{"compound": "CaAg2S2", "space_group": "P-3m1", "method": "DFT (PBEsol)", "E_f [eV per atom]": -0.91}
{"compound": "Nb3Ru", "space_group": "P4/mmm", "method": "HISS", "mean density of states in a window of roughly ±0.4 eV centred on E_F [states/eV per atom]": 0.432}
{"compound": "Hf3Cu2Zn", "space_group": "P4/mmm", "method": "AM05", "mean density of states in a window of roughly ±0.2 eV centred on E_F [states/eV per atom]": 1.202, "spin polarisation of the electronic states near the Fermi level [%]": -2.96, "largest local spin magnetic moment μ_spin [Bohr magnetons]": 0.242}
{"compound": "GeTiO4", "space_group": "Cc", "system": "+1% biaxial strain in the (100) plane", "method": "GW (G0W0 from r²SCAN)", "remark": "doubtful: the step to a band edge, which was taken from another method's bands, may not hold here", "calculated band-gap energy [eV]": 7.00}
{"compound": "MgHfCu4", "space_group": "F-43m", "method": "PET-MAD-S 1.6 (machine-learned potential)", "B_0 [GPa]": 126}
{"compound": "Ba2LaRuO6", "space_group": "R-3", "system": "+2% uniaxial strain along [0001]", "method": "r2SCAN meta-GGA", "remark": "not the ground state", "calculated band-gap energy [eV]": 1.01}
{"compound": "AgCuIn4", "space_group": "P4/mmm", "method": "LDA (VWN)", "mean density of states in a window of roughly ±0.2 eV centred on E_F [states/eV per atom]": 0.360}
{"compound": "MgTi2O4", "space_group": "Fd-3m", "system": "+2% uniaxial strain along [001]", "method": "HSEsol", "lowest zone-center optical phonon frequency (negative if imaginary) [cm^-1]": 21.24}
{"compound": "Nb2FePtSn2", "space_group": "I-42d", "system": "-3% biaxial strain in the (100) plane", "method": "DFT (PBEsol)", "strain energy per atom [meV atom⁻¹]": 31.11, "⟨σ_∥⟩ (tension positive) [GPa]": -9.143}
{"compound": "ZrTaAs2", "space_group": "P-6m2", "method": "r2SCAN meta-GGA", "calculated band-gap energy [eV]": 0.00}
{"compound": "Pt6SnPb5", "space_group": "R32", "system": "-2.25% biaxial strain in the (0001) plane, other dimensions held", "method": "r2SCAN meta-GGA", "mean nearest-neighbour distance [Å]": 2.737, "shortest Pb–neighbor distance in the first coordination shell [Å]": 2.746, "distance from Pb to its farthest first-shell neighbor [Å]": 2.851}
{"compound": "ScZnGaGe", "space_group": "Pmmm", "method": "MACE-MPA-0 (machine-learned potential)", "volume [Å³ per atom]": 17.1}